DFT results

r2SCAN with independent particles and HSE06's gap, at long wavelengths predicts that K2ZnO2 (space group Ibam) (gap: HSE06, wavelength: 589, thickness: 500) has a zero-frequency IPA refractive index n(0) of 1.73 and a long-wavelength birefringence in the independent-particle approximation of 0.064. r2SCAN+rVV10 with independent particles and HSE06's gap, at long wavelengths predicts that Ge$_{2}$TeSe$_{2}$ (space group Cc) (gap: HSE06, wavelength: 589, thickness: 500) has a zero-frequency IPA refractive index n(0) of 2.713 and a long-wavelength birefringence in the independent-particle approximation of 0.418. r2SCAN with independent particles and HSE06's gap, at long wavelengths gives AlIn$_{3}$P$_{4}$ (space group I-42m) (gap: HSE06, wavelength: 589, thickness: 500) a zero-frequency IPA refractive index n(0) of 2.91 and a long-wavelength birefringence in the independent-particle approximation of 0.010. r2SCAN with independent particles and HSE06's gap, at long wavelengths predicts that Ba$_{2}$O$_{5}$Se (space group C2/m) (gap: HSE06, wavelength: 589, thickness: 500) has a zero-frequency IPA refractive index n(0) of 1.747 and a long-wavelength birefringence in the independent-particle approximation of 0.035. r2SCAN with independent particles and r2SCANh's gap, at long wavelengths predicts that RbPbIO6 (space group P6322) (gap: own, wavelength: 589, thickness: 500) has a zero-frequency IPA refractive index n(0) of 1.81 and a long-wavelength birefringence in the independent-particle approximation of 0.107. r2SCAN+U with independent particles and HSE06's gap, at long wavelengths predicts that AlMnBiO$_{5}$ (space group Pbam) (gap: HSE06, wavelength: 589, thickness: 500) has a zero-frequency IPA refractive index n(0) of 2.37 and a long-wavelength birefringence in the independent-particle approximation of 0.077. r2SCAN with independent particles and r2SCANh's gap, at long wavelengths gives HgP (space group R-3m) (gap: own, wavelength: 589, thickness: 500) a zero-frequency IPA refractive index n(0) of 4.266 and a long-wavelength birefringence in the independent-particle approximation of 0.828. r2SCAN with independent particles and r2SCANh's gap, at long wavelengths gives Bi$_{2}$La$_{2}$Ca$_{3}$SrO$_{12}$ (space group P1) (gap: own, wavelength: 589, thickness: 500) a zero-frequency IPA refractive index n(0) of 2.001 and a long-wavelength birefringence in the independent-particle approximation of 0.032.